{"formula": "Hg7STe6", "sg": "I-4m2", "xc": "PBEsol", "average volume per atom [Å3/atom]": 33}